First-principles data

H/Si(100)-(2×1) at 1 ML coverage (one H on each dimerized Si), band of the wag of CH2 bonded to C and Si (mixed with the rock of CH3 bonded to C; one mode per cell) at the reacting site after the step Si-H* + Si(nPr)Cl3 → Si-Si(nPr)Cl2* + HCl, 1.2 nm² supercell; r2SCAN+rVV10 (remark: the product may have lower forms); share of the named motion in the band: 71 %
(101) surface of α-cristobalite SiO2 with 4.9 Q³ silanols/nm², band of the bend of OH bonded to Si (mixed with the motion of the slab's own bonds; the lower in wavenumber of 2 such; one mode per cell) at the reacting site after the step O-H* + SiH2I2 → O-SiH2I* + HI, 1.6 nm² supercell; r2SCAN+rVV10 (remark: the product may have lower forms; less sure, as it couples to atoms that were held); share of the named motion in the band: 52 %